{"formula": "free pair of neutral chlorine and nickel atoms", "case": "lowest of the calculated electronic states", "xc": "scalar-relativistic r2SCAN", "HOMO energy at 0.2 Å [eV]": -4.13, "HOMO energy at 0.25 Å [eV]": -4.03, "HOMO energy at 0.3 Å [eV]": -3.72, "HOMO energy at 0.35 Å [eV]": -2.42, "HOMO energy at 0.4 Å [eV]": -2.20, "HOMO energy at 0.45 Å [eV]": -2.05}
{"formula": "low-density a-InGaZnO4 model with ρ = 5.24 g·cm⁻³", "case": "O atom (of a hydroxyl; neighbours Zn at 1.97 Å (which has 5 O), In at 2.14 Å (6 O); H at 0.978 Å; 0.98 Å from the defect) at interstitial H (charge -1; as a hydroxyl; nearest metals Zn at 2.5 Å, In at 2.7 Å, In at 2.9 Å, Zn at 3.0 Å and In at 3.4 Å)", "xc": "r2SCAN", "remark": "such values missed their lab check; a learned potential made the glass; the structure isn't a minimum in HSE06; it may ionize in a larger cell; metals trap two of the electrons, and in HSE06 such forms are almost never as stable as charge +1; the sign means little, as η is near 1", "¹⁷O QCC (C_Q) [MHz]": 5.50, "electric field gradient asymmetry parameter": 0.93}
{"formula": "amorphous SiO2 with 4.1 OH/nm²", "case": "(1-ethyl-1,4-cyclohexadiene)(ethylbenzene)ruthenium adsorbed on a full inhibitor layer of butylphosphonic acid (bound by BuPO3H2 + OH* → PC4H10O3* + H2O; 3.4 per nm²), 1.45 nm² periodic slab, gas held at 10 Pa", "xc": "transition-state theory on rev-vdW-DF2//r2SCAN+rVV10", "remark": "not checked against measurements; one patch of a glass that a learned potential made; the slab has a lower form; with estimated vibrations", "log10(equilibrium coverage) of the molecularly adsorbed species at 250 °C, as a fraction of sites and with reactions neglected": -8.8}
{"formula": "the aqueous equilibrium [Si(OH)4] + C6H5NO2 ⇌ [Si(C6H4NO2)(OH)3] + H2O", "case": "ligand, in any protonation state: picolinate", "xc": "LC-ωPBE-D3(BJ)/SMD//B3LYP-D4 with no outer waters", "remark": "not checked against measurements, and ωB97M-V/SMD's mean absolute error on binding constants is 8.1 log units", "log_10 K (25 °C)": -3.6}
{"formula": "BN adsorbed on Al-terminated γ-TiAl(110)", "xc": "rev-vdW-DF2", "q_ads (Bader) [e]": -2.58, "work function change upon adsorption at one adsorbate per 1.37 nm² [eV]": 0.00, "wavenumber of the stiffest harmonic adsorbate mode [cm⁻¹]": 1160}
{"formula": "bare TiN(100)", "case": "surface N atom (bonded to 5 Ti, and to Hf of the adsorbate; 0.2 Å above the adsorbate-free surface's top heavy atom) beside intact adsorbed HfI4, coverage 0.86 per nm²", "xc": "PBEsol ΔSCF on r2SCAN+rVV10 geometries", "remark": "its lab check passed, but had no case like this", "N 1s core-electron binding energy (CEBE) from E_F on a scale anchored to one measured line [eV]": 397.83, "N 1s chemical shift referenced to the substrate's own N 1s line [eV]": 0.39}
{"formula": "MoO2Cl2* + Si* -> MoO2Cl* + SiCl* on Mo (110)", "xc": "RPBE//rev-vdW-DF2", "remark": "only an estimate, as no saddle converged", "E_act vs. separately adsorbed reactants [eV]": 1.38}
{"formula": "Os grown pseudomorphically on V(100)", "case": "2-layer film", "xc": "r2SCAN+rVV10", "remark": "the slab's magnetism may be an artefact", "E_vac − E_F [eV]": 5.28, "minimum interatomic distance between the first monolayer and substrate V [Å]": 2.62, "first-layer Bader charge per atom [e]": -0.63, "layer-resolved Hirshfeld spin moment per atom of the top layer, absolute value [μB]": 0.74, "top-layer d-band centroid relative to the Fermi energy [eV]": -1.47}
{"formula": "SiCl4 on the hydroxylated (-111) facet of monoclinic-phase HfO2 bearing both terminal (2.3 nm⁻²) and bridging (2.3 nm⁻²) OH", "case": "intact molecule, surface coverage 0.76 nm^-2", "xc": "RPBE-D3//r2SCAN+rVV10", "remark": "not checked against measurements; at best metastable, as a reacted form is lower in r2SCAN+rVV10", "adsorption energy (negative if bound) [eV]": -0.86}
{"formula": "the reaction Al(CH3)Cl2* → Al(CH3)Cl* + Cl* on Rh(211)", "xc": "harmonic transition-state theory on optB88-vdW//rev-vdW-DF2", "remark": "the same calculation in rev-vdW-DF2 missed its lab check on barriers", "log10 of the forward rate constant in s⁻¹ at 200 °C": 11.8, "log10 of the forward rate constant in s⁻¹ at 300 °C": 11.8, "log10 of the forward rate constant in s⁻¹ at 400 °C": 11.9, "log10 of the backward rate constant in site⁻¹ s⁻¹ at 300 °C and unit coverages": 8.8, "log10 of the probability of reaction per surface impingement from the gas at 300 °C": 0.0}
{"formula": "HCO adsorbed on the Al/Rh-terminated RhAl(110) surface", "xc": "rev-vdW-DF2", "q_ads (Bader) [e]": -0.60, "work function change upon adsorption at one adsorbate per 1.01 nm² [eV]": -0.14, "wavenumber of the stiffest harmonic adsorbate mode [cm⁻¹]": 2878}
{"formula": "3C-SiC", "case": "Pb-for-Si substitution (PbSi), charge state 0, 1×10²⁰ defects per cm³", "xc": "PBEsol (partly with r2SCAN force constants) + T-matrix and Boltzmann transport", "remark": "the same calculation in r2SCAN missed its lab check; from a small supercell, whose images affect the defect strongly", "κ_lat(200 K) [W m-1 K-1]": 194, "κ_lat(400 K) [W m-1 K-1]": 137, "κ_lat(600 K) [W m-1 K-1]": 104}
{"formula": "the gas-phase reaction BMe2I → BMe2 + I", "xc": "a collision-limit estimate on ωB97M-V//PBE0-D3(BJ)", "remark": "not checked against measurements", "log₁₀ of the upper-bound high-pressure-limit rate coefficient in s⁻¹ at 200 °C": -22.1, "log₁₀ of the upper-bound high-pressure-limit rate coefficient in s⁻¹ at 300 °C": -15.3, "log₁₀ of the upper-bound high-pressure-limit rate coefficient in s⁻¹ at 400 °C": -10.6}
{"formula": "Ga(tBu)3 adsorbed on hydroxylated α-Al2O3(0001), with 15.3 bridging OH per nm²", "case": "intact molecule, surface coverage 0.73 nm^-2", "xc": "HSE06-D3//r2SCAN+rVV10", "remark": "not checked against measurements", "adsorption energy (negative if bound) [eV]": -1.08}
{"formula": "gaseous PdOBr⁻", "case": "triplet, anion of: bromooxopalladium", "xc": "ωB97X-D3(BJ)", "ZPE correction [eV]": 0.071}
{"formula": "cubic TiC", "sg": "#225", "case": "vacancy-assisted Ru migration, substitutional on the C site, paired with V_C", "xc": "r2SCAN", "remark": "not checked against measurements; activation energies built on it missed their lab check", "migration barrier in all three dimensions [eV]": 2.64, "energy of the highest solute–vacancy exchange transition state above the lowest-energy solute–vacancy pair [eV]": 2.64}